Computed values

monoclinic silver telluride, (010) slab, film 4.4 angstroms in thickness; r²SCAN+D4; ionization energy: 4.4 eV
ordered InP$_{0.5}$As$_{0.5}$ (space group #122), (110) slab, film 12.9 angstroms in thickness; PBEsol; ionization energy: 5.0 eV
BiSbTe$_{3}$ (space group #160), atomically thin sheet, N = 3 layers; HSE06 (remark: doubtful); ionization energy: 5.0 eV
Cd$_{3}$SeTe$_{2}$ (space group #119), (100) slab, film 9.0 angstroms in thickness; PBEsol; ionization energy: 5.3 eV
LiNbO3-type lithium tantalate, (11-20) slab, film 7.8 angstroms in thickness; WC; ionization energy: 6.9 eV
germanium selenide, atomically thin sheet; PBEsol; ionization energy: 4.6 eV
SnSi$_{2}$ (space group #156), (11-20) slab, film thickness: 8.3 Å, termination: H; HSE06; ionization energy: 5.1 eV
ordered ZnS$_{0.75}$Se$_{0.25}$ (space group #156), (11-20) slab, film 5.7 angstroms in thickness; HSE06@PBE; ionization energy: 6.8 eV
monoclinic hafnium oxide (space group #14), (010) slab, film 5.2 angstroms in thickness; PBE; ionization energy: 3.9 eV
diamond-cubic germanium (space group #227), (111) slab, film thickness: 16.6 Å, termination: H; r2SCAN; ionization energy: 4.5 eV
sodium yttrium sulfide (space group #166), (11-20) slab, film 6.0 angstroms in thickness; HSE06@PBE; ionization energy: 5.2 eV
antifluorite Mg2Sn (space group Fm-3m), (111) surface, 7.9 Å film; r2SCAN; ionization energy: 3.6 eV
ordered Sc$_{0.75}$In$_{0.25}$N (space group #139), (100) slab, film 11.3 angstroms in thickness; AM05; ionization energy: 3.7 eV
HfZrO4 (space group Pc), (010) surface, 10.1 Å film; HSE06@PBE; ionization energy: 8.2 eV
ordered GaSe$_{0.5}$S$_{0.5}$, atomically thin sheet; PBE (remark: doubtful); ionization energy: 6.0 eV
NaAuTe (space group #194), (11-20) slab, film 9.4 angstroms in thickness; PBE+D4; ionization energy: 5.1 eV